First-principles data

* Bi3Ca8PO2 (Amm2, no. 38): MACE-MPA-0 (machine-learned potential) VRH shear modulus G 29.58 GPa, Young's modulus (Voigt–Reuss–Hill average) 72.66 GPa, VRH Poisson's ratio 0.228, longitudinal sound velocity v_l (polycrystalline) 4.290 km s⁻¹, polycrystalline transverse sound velocity 2.546 km s⁻¹, Debye temperature (elastic) 282.4 K
* tristrontium aluminate (R-3c, no. 167): r2SCAN VRH shear modulus G 22.14 GPa, Young's modulus (Voigt–Reuss–Hill average) 60.43 GPa, elastic stiffness c11 150.8 GPa, elastic stiffness c12 94.56 GPa, elastic stiffness c13 30.91 GPa